Mg3Cd3SeTe5 (P3m1), neutral Cd-on-Te antisite defect (CdTe) (site 1 of 5), 36-atom cell
functional: DFT-r2SCAN
mean outward shift of the defect site's first shell of neighbours: 0.000 Å
largest shift of a host atom: 0.170 Å

Ga5AlN4P2 (P3m1), neutral Ga vacancy (VGa) (site 2 of 5), 36-atom cell
functional: DFT-PBE
mean outward shift of the defect site's first shell of neighbours: 0.368 Å
largest shift of a host atom: 0.374 Å

InGa3Al2Sb6 (P3m1), neutral Sb vacancy (VSb) (site 5 of 6), 36-atom cell
functional: DFT-r2SCAN
mean outward shift of the defect site's first shell of neighbours: -0.516 Å
largest shift of a host atom: 0.834 Å

zirconium(III) nitride (P6_3/mmc), neutral N vacancy (VN), under +0.8% of biaxial strain in the (0001) plane, 36-atom cell
functional: DFT-PBEsol
mean outward shift of the defect site's first shell of neighbours: 0.047 Å
largest shift of a host atom: 0.091 Å

VTaNbC3 (P-1), neutral Ta vacancy (Vac_Ta), 24-atom cell
functional: DFT-PBEsol
mean outward shift of the defect site's first shell of neighbours: 0.016 Å
largest shift of a host atom: 0.095 Å

GaAl3O6 (Cm), neutral Al vacancy (VAl) (site 3 of 3), 30-atom cell
functional: DFT-PBEsol
mean outward shift of the defect site's first shell of neighbours: 0.235 Å
largest shift of a host atom: 0.405 Å

wolframite-type indium orthovanadate, neutral vanadium vacancy (Vac_V), 24-atom cell
functional: DFT-PBE
mean outward shift of the defect site's first shell of neighbours: 0.303 Å
largest shift of a host atom: 0.443 Å

NbWIr2O8 (Cmmm), neutral W-on-Ir antisite defect (WIr), 24-atom cell
functional: DFT-PBEsol
mean outward shift of the defect site's first shell of neighbours: -0.053 Å
largest shift of a host atom: 0.156 Å

Ti3NbAl2C2 (P3m1), neutral Al-on-C antisite (next to 3 Nb and 3 Ti), 32-atom cell
functional: DFT (LDA)
mean outward shift of the defect site's first shell of neighbours: 0.213 Å
largest shift of a host atom: 0.292 Å

Cd5Hg2ZnSe8 (P1), neutral Se vacancy (VSe) (site 1 of 8), 32-atom cell
functional: DFT-r2SCAN
mean outward shift of the defect site's first shell of neighbours: -0.079 Å
largest shift of a host atom: 1.268 Å

K2TaNbO6 (P4/mmm), neutral K vacancy, 30-atom cell
functional: DFT-PBEsol
mean outward shift of the defect site's first shell of neighbours: 0.023 Å
largest shift of a host atom: 0.086 Å

InGaO3 (Cm), neutral In vacancy (VIn) (4-fold site), 30-atom cell
functional: DFT-PBEsol
mean outward shift of the defect site's first shell of neighbours: 0.050 Å
largest shift of a host atom: 0.285 Å

Ta4CN (P-3m1), neutral N vacancy (VN), 24-atom cell
functional: DFT-PBEsol
mean outward shift of the defect site's first shell of neighbours: -0.004 Å
largest shift of a host atom: 0.018 Å

SnGeSiN4 (Pm), neutral Sn-on-Ge antisite (site 1 of 2), 28-atom cell
functional: DFT-PBE
mean outward shift of the defect site's first shell of neighbours: 0.128 Å
largest shift of a host atom: 0.225 Å

LiBGeO4 (I-4), neutral B vacancy (VB), 35-atom cell
functional: DFT-PBE
mean outward shift of the defect site's first shell of neighbours: 0.152 Å
largest shift of a host atom: 0.184 Å

Ta2Nb4AsP5 (Cm), neutral P vacancy (VP) (site 4 of 5), 36-atom cell
functional: DFT-PBE
mean outward shift of the defect site's first shell of neighbours: 0.008 Å
largest shift of a host atom: 0.063 Å